crystal & space group & case & theory & remark & result \\
\hline
Ag2CdSnSe4 & I-42m & P substituting for Se, 1 in 20 & GGA-PBEsol & doubtful: the moment doesn't fit the electron count, so bands are partly filled on this k-mesh & net magnetic moment of the simulation cell (spin only) 0.568 μ_B; maximum site-projected spin moment 0.111 μ_B \\
AgCrTeF2 & P2/m & O substituting for F, 1 in 12 & GGA-PBEsol & - & density of states N(E) averaged over approximately E$_F$ ± 0.4 eV 0.298 states/eV per atom; near-E$_F$ spin polarization 62.20 %; net magnetic moment of the simulation cell (spin only) 19.32 μ_B; maximum site-projected spin moment 2.825 μ_B \\
Sc$_2$GeSb$_2$Te$_7$ & P$\bar{3}$m1 & neutral Sb antisite on the Sc site, 36-site supercell, all Δμ = 0 relative to the elemental phases & r2SCAN+rVV10 & - & energy of formation 2.88 eV \\
Zr$_3$TiN$_4$ & P$\bar{1}$ & C atom occupying a N lattice site (next to 1 Ti and 5 Zr), 1/16 substitution & HISS & - & density of states N(E) averaged over approximately E$_F$ ± 0.4 eV 0.306 states/eV per atom \\